Calculated properties

We ran OFR2 on ScHfZrAl3 (Imm2) and found that its density of states within about 0.4 eV of the Fermi energy is 0.738 states/eV per atom.
When Hf incorporated on the Ti sublattice in La3TiSb5 (P63/mcm) (1 out of 4) is calculated with SG4 (remark: doubtful), the density of states within about 0.4 eV of the Fermi energy is 0.377 states/eV per atom.
When Ga incorporated on the Si sublattice in CdSnSiO5 (C2/c) (1 out of 4) is calculated with AM05, the total spin moment per cell is 0.999 Bohr magnetons and the largest on-site spin moment is 0.189 Bohr magnetons.
We ran DFT-PBEsol on Hf2TiC2(001) (C2/m) (5.9 Å thick layer) and found that its density of states within about 0.2 eV of the Fermi energy is 0.547 states/eV per atom.
We ran DFT-PBEsol on Ti2W2CN (I-4m2) and found that its density of states within about 0.2 eV of the Fermi energy is 0.709 states/eV per atom, its isotropic shear modulus μ (Hill approximation) is 98.69 GPa, its Hill Young's modulus EH is 259.7 GPa, its elastic stiffness constant C11 is 468.1 GPa, its elastic stiffness constant C12 is 211.2 GPa and its elastic stiffness constant C13 is 149.0 GPa.
When Te substituting for As in Cs3Li3As2 (R-3m) (1 in 8) is calculated with WC (remark: doubtful: it includes the strain energy of another functional's geometry), the substitutional energy is -0.56 eV.
We ran PET-OMat-S (machine-learned potential) on Mg3RhPt2In3 (P-62m) and found that its elastic stiffness constant C44 is 46.70 GPa, its Voigt-Reuss-Hill Poisson ratio ν_VRH is 0.340, its isotropic aggregate VP is 3.774 km/s, its polycrystalline transverse sound velocity is 1.857 km/s and its Debye temperature from elastic constants is 234.1 K.
We ran DFT-r2SCAN on Fr3Y2LuS6 (C2/m) and found that its atomic volume is 29.5 Å³/atom.
When CsICl6 (R-3m) is calculated with AM05, the harmonic mean of the directional hole effective masses is 2.180 mₑ.
We ran DFT-r2SCAN on Be substituting for Ge in alpha-GeTe (R3m) (1 in 16) and found that its length of lattice vector a is 4.167 Å, its lattice parameter c is 11.25 Å, its ⟨dNN⟩ (dopant site, 6-fold coordination) is 3.053 Å and its volumetric strain based on volume per atom is 0.318 %.
When a neutral Cd-on-Zn antisite (site 1 of 2) in CdHgZnS3 (Pmm2) (24-atom simulation cell, with respect to the elemental phases) is calculated with DFT (LDA), the defect formation enthalpy ΔHf is 0.60 eV.
When a neutral In-on-Sc antisite in Sc3Pd2In3 (P-62m) (24-atom simulation cell, with respect to the elemental phases) is calculated with OFR2 (remark: doubtful: it includes the strain energy of another functional's geometry), the defect formation enthalpy ΔHf is 1.37 eV.
When La incorporated on the Ba sublattice in Ba2TiRuO6 (Cmmm) (1 out of 6) is calculated with vdW-DF-C09, the density of states within about 0.4 eV of the Fermi energy is 0.367 states/eV per atom, the spin polarization around the Fermi energy is -9.05 %, the total spin moment per cell is 2.649 Bohr magnetons and the largest on-site spin moment is 0.617 Bohr magnetons.
We ran DFT (LDA) on a neutral Y-on-Zn antisite in Y3Zn2Ga (P4/mmm) (24-atom cell) and found that its density of states within about 0.4 eV of the Fermi energy is 0.971 states/eV per atom.
We ran HSE06+D3(BJ) on Au incorporated on the Zn sublattice in Mg2SnZnO4 (Pmm2) (1 out of 4) (remark: doubtful: it includes the strain energy of another functional's geometry) and found that its substitutional energy is 2.13 eV.
When Zr substituting for Y in YRh2PtB (P2/m) (1 in 6) is calculated with DFT-r2SCAN, the length of lattice vector a is 4.192 Å, the b is 4.207 Å, the lattice parameter c is 4.207 Å, the ⟨dNN⟩ (dopant site, 12-fold coordination) is 2.898 Å and the volumetric strain based on volume per atom is -0.480 %.
When ordered Rb0.2K0.8F (C2/m) is calculated with DFT-r2SCAN, the enthalpy of formation is -2.91 eV atom⁻¹.
When the (11-20) surface of ZnSe (R3m) (9.9 Å film) is calculated with mBEEF, the valence band maximum below the vacuum level is 6.22 eV. As measured, ZnSe (F-43m) has an ionisation energy of 6.82 eV (vacuum-cleaved surface).
When a neutral Ge-on-Ca antisite in Ca2Cu4ZnGe3 (P-4m2) (30-atom simulation cell, with respect to the elemental phases) is calculated with DFT-r2SCAN, the defect formation enthalpy ΔHf is 3.36 eV.
When Ta incorporated on the W sublattice (next to 6 Se) in a sheet of ordered W0.4Mo0.6S0.4Se1.6 (Ta doping level: 16.7%) is calculated with DFT-r2SCAN, the vacuum work function is 5.60 eV.
When ordered BaY2Se2.5S0.5 (C2/m) is calculated with DFT-r2SCAN, the avg. distance from S to its 6 NNs is 2.783 Å and the avg. distance from Se to its 6 NNs is 3.042 Å.
We ran DFT-HSE06 on ThRh2B2C (I4/mmm) and found that its theoretical band-gap energy is 0.00 eV.
When the (100) surface of Rb2ZnAsH (P21/m) (13.4 Å film) is calculated with DFT-PBEsol, the theoretical band-gap energy is 1.49 eV.
We ran DFT-r2SCAN on La2Zn4GaAl3 (P-4m2) and found that its length of lattice vector a is 4.313 Å and its lattice parameter c is 10.66 Å.